First-principles data

formula & system & functional & remark & result \\
\hline
clean GaP(110) & reaction PH2C(CH3)3(g) → PHC(CH3)3* + H* (dissociative adsorption; PHC(CH3)3 goes to the Ga atom and H to the P atom) at two bonded surface atoms (bare Ga and bare P), 1.25 nm² cell & r²SCAN+rVV10 & charges from the smooth valence density & total Bader charge of the atoms that came from the gas (at the transition state) -0.08 e; total Bader charge of the atoms that came from the gas (with the products adsorbed) -0.65 e \\
P21/c HfO$_{2}$ with 6.25% of the cations replaced by Sc, charge-balanced by O vacancies at 1.56% site concentration & lattice-matched to the polar phase's (111) plane under -3% biaxial strain, own minimum-energy orientation, cation disorder from a single Hf$_{30}$Sc$_{2}$O$_{63}$ SQS & PBEsol & not checked against measurements; the monoclinic phase is strongly distorted & energy relative to the polar Pca21 film -22.3 meV per formula unit \\